Simulation summary

Nb2SnWS4Se4 (space group Pmm2) was studied in DFT-r2SCAN (remark: doubtful: it includes the strain energy of another functional's geometry), where its mixing energy relative to NbWS2Se2 and NbSnS2Se2 in the Pmm2 structure equals 39.81 meV/atom.